Computed values

formula & space group & case & method & remark & result & observed \\
\hline
PtPd₃Si₄ & P4mm, #99 & - & GGA-PBE & - & electronic DOS in a window of about ±0.2 eV centered on the Fermi energy 0.243 states/eV per atom & - \\
PtFe₃ & P4/mmm, #123 & lattice fixed to that of MnFe₃ & rSCAN & - & electronic DOS in a window of about ±0.2 eV centered on the Fermi energy 0.545 states/eV per atom; average v_F 3.744 10⁵ m/s; spin polarization near E_F -61.73 %; maximum site-projected spin moment 2.840 μ_B & unstrained PtFe3 (ordered fcc, Pm-3m): ordered moment 2.7 μB (for Fe) \\
Ba₂SnPbO₆ & P4/mmm, #123 & - & GGA-PBE & doubtful & electronic DOS in a window of about ±0.2 eV centered on the Fermi energy 0.068 states/eV per atom & - \\
ZrTiN₂ & P6̄m2, #187 & (0001)-plane biaxial strain: +1.5% & SCAN & - & electronic DOS in a window of about ±0.2 eV centered on the Fermi energy 0.264 states/eV per atom; strain energy per atom 9.961 meV/atom; avg. in-plane stress (+ = tension) 8.914 GPa & - \\
PbSi₃Ge₄ & P4̄m2, #115 & - & GFN1-xTB (tight binding) & - & electronic DOS in a window of about ±0.2 eV centered on the Fermi energy 0.040 states/eV per atom; G_VRH 29.60 GPa; E_Hill 77.45 GPa; second-order elastic constant C11 112.8 GPa; second-order elastic constant C12 35.75 GPa; second-order elastic constant C13 52.95 GPa & - \\
Sn & Pm3̄m, #221 & - & GGA-PBE & - & electronic DOS in a window of about ±0.2 eV centered on the Fermi energy 0.600 states/eV per atom; average v_F 13.14 10⁵ m/s; G_VRH 13.89 GPa; E_Hill 37.73 GPa; second-order elastic constant C11 100.1 GPa; second-order elastic constant C12 16.42 GPa & Sn (I41/amd): shear modulus 18 GPa (cast); Sn (β, I41/amd): Young's modulus 50 GPa (298 K) \\
MoB & I41/amd & -2.4% biaxial strain in the (110) plane & DFT-LDA & - & electronic DOS in a window of about ±0.2 eV centered on the Fermi energy 0.306 states/eV per atom; strain energy per atom 29.26 meV/atom; avg. in-plane stress (+ = tension) -20.10 GPa & - \\
MnNiAl & P63/mmc & +1% uniaxial strain along [1-100] & revPBE & - & electronic DOS in a window of about ±0.2 eV centered on the Fermi energy 0.644 states/eV per atom; spin polarization near E_F -42.47 %; maximum site-projected spin moment 3.012 μ_B & - \\
TiMoSi4 & Amm2 & - & WC & - & electronic DOS in a window of about ±0.2 eV centered on the Fermi energy 0.558 states/eV per atom & - \\
epsilon-Ag3Sn & Pmmn & +4.5% biaxial strain in the (010) plane & GGA-PBE & - & electronic DOS in a window of about ±0.2 eV centered on the Fermi energy 0.290 states/eV per atom; avg. in-plane stress (+ = tension) 4.959 GPa & - \\
Zr₆BiSb & P6̄m2, #187 & - & RPBE & - & electronic DOS in a window of about ±0.2 eV centered on the Fermi energy 1.241 states/eV per atom & - \\
Hf2GeSn & R3m & - & r2SCAN meta-GGA & - & electronic DOS in a window of about ±0.2 eV centered on the Fermi energy 0.412 states/eV per atom; average v_F 4.918 10⁵ m/s & - \\
AuAgSn₃ & C2, #5 & uniaxially strained by +1.5% along [100] & GGA-PBEsol & - & electronic DOS in a window of about ±0.2 eV centered on the Fermi energy 0.374 states/eV per atom; strain energy per atom 0.656 meV/atom; tension-positive uniaxial stress 0.508 GPa & - \\
rock-salt YAs & Fm3̄m, #225 & at 4.5 GPa & r2SCAN meta-GGA & - & electronic DOS in a window of about ±0.2 eV centered on the Fermi energy 0.086 states/eV per atom & - \\
Hf3ZrN4 & Cmmm & +2% biaxial strain in the (001) plane, other dimensions held & GGA-PBE & - & electronic DOS in a window of about ±0.2 eV centered on the Fermi energy 0.338 states/eV per atom; avg. in-plane stress (+ = tension) 11.27 GPa & - \\
FeCo₂Pt & P2/m, #10 & under +3.38% shear between [010] and [100] & DFT-LDA & - & electronic DOS in a window of about ±0.2 eV centered on the Fermi energy 0.998 states/eV per atom; average v_F 2.884 10⁵ m/s; spin polarization near E_F -44.29 %; maximum site-projected spin moment 2.554 μ_B; strain energy per atom 5.636 meV/atom; τ 4.551 GPa & - \\